Calculated properties

crystal & symmetry & case & functional & remark & result \\
\hline
orthorhombic Pt5Rh6Ta & Cmmm & neutral Pt vacancy (site 2 of 3), 36-atom cell & r2SCAN meta-GGA & - & mean radial displacement of the defect's first coordination shell (positive outward) -0.050 Å; largest displacement of a host atom 0.074 Å \\
TiVO4 & Pca21 & - & HSE06 hybrid DFT & doubtful: the cells may differ in a second way, such as a distortion that only some of them made, so their differences needn't come from the stated change & a 5.063 Å; cell length b 5.430 Å; unit cell dimension c 9.075 Å \\
rhombohedral PtRh & R-3m & (10-11) face, 7.0 Å film & r2SCAN+SOC & doubtful: it includes the strain energy of another functional's geometry & specific surface energy 2.15 J m-2 \\
monoclinic CoFe4Mn2 & C2 & - & DFT (PBEsol) & doubtful: it relaxed to a cell whose proportions differ from the given one's by over 8% & average volume per atom 10.3 Å³/atom \\